First-principles data

Within r2SCAN, Ba₄NaCuO₆ (C2/m, #12) is found to have a calculated electronic band gap of 1.29 eV. RbO₂F₂ (C2/m, #12) was studied in PBEsol, where its calculated electronic band gap equals 0.00 eV.